Simulation summary

| formula | symmetry | case | functional | remark | result |
|---|---|---|---|---|---|
| Zr3GeO | Cmcm | (100) surface, 5.3 Å film | r²SCAN+D3(BJ) | - | electronic DOS in a window of about ±0.2 eV centered on the Fermi energy 0.563 states/eV per atom |
| CoIr4 | - | (0001)-oriented film, about 11 Å thick ({111} on the underlying cubic axes), with Ru for the outermost Ir | MS1 | - | computed electronic band gap 0.00 eV |
| AuCu2La(11-20) surface | R3m, No. 160 | 4.3 Å film | optPBE-vdW | - | electronic DOS in a window of about ±0.2 eV centered on the Fermi energy 0.582 states/eV per atom |
| CNTa4 | C2/m, No. 12 | - | MACE-MPA-0 (machine-learned potential) | - | V/N 13.6 A^3/atom |
| CdN2Si(010) surface | Pna2_1, No. 33 | 16.7 Å film | HISS | - | E_vac − E_VBM 6.61 eV |
| C2In2TiV3 | P3m1, No. 156 | Mn_Ti defect, 1 in 4 | GGA-PBEsol | - | electronic DOS in a window of about ±0.4 eV centered on the Fermi energy 0.654 states/eV per atom; spin polarization near EF 0.75 %; net spin magnetisation per cell 1.027 μB; max. atomic spin moment ms 1.231 μB |
| IrPdRh6 | P4/mmm, No. 123 | Ni_Pd defect, 1 in 4 | r²SCAN | - | a 3.803 Å; c-axis lattice parameter 7.632 Å; average distance from the dopant site to its 12 nearest neighbors 2.675 Å; change in average atomic volume -0.844 % |
| MgNb2Rh3(110) surface | P4/mmm, No. 123 | 8.3 Å film | BEEF-vdW | doubtful: it includes the strain energy of another functional's geometry | surface formation energy 1.98 J/m^2 |